DFT results

With PET-OMat-S+D3(BJ) (machine-learned potential), we obtain for Be4HgTe5 [I-4m2] a frequency of the lowest Γ-point optical mode (negative values denote imaginary frequencies) of 28.03 cm-1. With MACE-MPA-0 (machine-learned potential), we obtain for cubic BaMn4InO7 [F-43m, #216] a frequency of the lowest Γ-point optical mode (negative values denote imaginary frequencies) of -97.84 cm-1. Calculations on triclinic C14H30Cl2N4O8 [P1, #1] (at p = 4 GPa) with r2SCAN+D3(BJ) (remark: doubtful: the cell isn't fully relaxed) yield a frequency of the lowest Γ-point optical mode (negative values denote imaginary frequencies) of 46.37 cm-1. With MACE-MPA-0 (machine-learned potential), we obtain for tetragonal U2PN2 [I4/mmm, #139] a frequency of the lowest Γ-point optical mode (negative values denote imaginary frequencies) of 102.9 cm-1. Calculations on tetragonal La2FeIr4Ge3 [P-4m2, #115] with PET-OMat-S (machine-learned potential) (remark: not the ground state) yield a frequency of the lowest Γ-point optical mode (negative values denote imaginary frequencies) of 57.00 cm-1. Calculations on orthorhombic TiCu6Al5 [Cmmm, #65] with PBEsol yield a frequency of the lowest Γ-point optical mode (negative values denote imaginary frequencies) of 33.78 cm-1. Calculations on trigonal PtIr2Si2 [P-3m1, #164] with HSE06 yield a frequency of the lowest Γ-point optical mode (negative values denote imaginary frequencies) of 137.6 cm-1. With LDA, we obtain for orthorhombic TiRuCoAl [Pmmm, #47] a frequency of the lowest Γ-point optical mode (negative values denote imaginary frequencies) of 202.4 cm-1. Calculations on tetragonal Ba2NiO3F [P4/nmm, #129] with HSE06 yield a frequency of the lowest Γ-point optical mode (negative values denote imaginary frequencies) of 43.07 cm-1. With PET-OMat-S (machine-learned potential), we obtain for tetragonal MnPt4Ni4 [I4/mmm, #139] a frequency of the lowest Γ-point optical mode (negative values denote imaginary frequencies) of 72.29 cm-1. Calculations on triclinic C4H5BrN2O [P-1, #2] with PET-OMat-S+D3(BJ) (machine-learned potential) yield a frequency of the lowest Γ-point optical mode (negative values denote imaginary frequencies) of 57.55 cm-1. Calculations on orthorhombic C8H6Br2N2 [Pca2_1, #29] with PET-MAD-S 1.6+D3(BJ) (machine-learned potential) yield a frequency of the lowest Γ-point optical mode (negative values denote imaginary frequencies) of 21.23 cm-1. With PET-OMat-S (machine-learned potential), we obtain for trigonal HfZrNbN3 [P3m1, #156] a frequency of the lowest Γ-point optical mode (negative values denote imaginary frequencies) of 114.1 cm-1. Calculations on tetragonal Ir5Pd [P4/mmm, #123] with PET-OMat-S (machine-learned potential) yield a frequency of the lowest Γ-point optical mode (negative values denote imaginary frequencies) of 70.65 cm-1. Calculations on a 2D sheet of B2NSb (biaxially strained in plane by +0.75%) with r²SCAN yield a frequency of the lowest Γ-point optical mode (negative values denote imaginary frequencies) of 130.0 cm-1. With PBEsol, we obtain for Cd3MgS2Te2 [Pmm2] a frequency of the lowest Γ-point optical mode (negative values denote imaginary frequencies) of 24.39 cm-1. Calculations on orthorhombic RuNi3Cu4 [Cmm2, #35] with PBEsol yield a frequency of the lowest Γ-point optical mode (negative values denote imaginary frequencies) of 122.2 cm-1. Calculations on tetragonal Ba2Zn2As2O [I4/mmm, #139] with MACE-MPA-0 (machine-learned potential) yield a frequency of the lowest Γ-point optical mode (negative values denote imaginary frequencies) of -94.16 cm-1. Calculations on Hf4Ni [Ibam] with PET-OMat-S (machine-learned potential) yield a frequency of the lowest Γ-point optical mode (negative values denote imaginary frequencies) of 13.11 cm-1. Calculations on Mn3S2Te [P63mc] with SevenNet-l3i5 (machine-learned potential) yield a frequency of the lowest Γ-point optical mode (negative values denote imaginary frequencies) of 23.81 cm-1. Calculations on cubic Ni5O8 [F-43m, #216] with PET-OMat-S (machine-learned potential) yield a frequency of the lowest Γ-point optical mode (negative values denote imaginary frequencies) of -197.5 cm-1. Calculations on tetragonal AuIn3Sb2Te2 [P-4m2, #115] with PBEsol yield a frequency of the lowest Γ-point optical mode (negative values denote imaginary frequencies) of 21.06 cm-1. With SevenNet-l3i5 (machine-learned potential), we obtain for monoclinic Ga2Y3N5 [C2/m, #12] a frequency of the lowest Γ-point optical mode (negative values denote imaginary frequencies) of -215.8 cm-1. Calculations on C18H8N4O2 [C2/m] (at 1 GPa) with r2SCAN+D3(BJ) yield a frequency of the lowest Γ-point optical mode (negative values denote imaginary frequencies) of 61.36 cm-1.